Computed values

Formula, Symmetry, Theory, Mean atomic volume [Å^3/atom]
MnCoSi2, P21, r2SCAN, 11.1
Zr2Ta2CuC3, P63/mmc, r2SCAN, 13.4
Ge2C, "P-1, #2", r2SCAN, 19.4
LiAg2VO4, "P2_1/c, #14", r2SCAN, 13.1
La2CoTiS5, "Pmc2_1, #26", r2SCAN+rVV10, 19.9
CaAgCuCl4, "Pnma, #62", r2SCAN, 24.0
Pd5Ag2Si3, "Pmc2_1, #26", r2SCAN, 14.8
Be3In2O4, "P-42_1m, #113", r2SCAN, 11.6
NbFeC, "P4/nmm, #129", r2SCAN, 11.8
MnOs2B2, "P-3m1, #164", r2SCAN, 11.2
SnGe5Si, "P-1, #2", r2SCAN, 23.9
AgSbTeS, "C2/m, #12", vdW-DF3-opt2, 27.4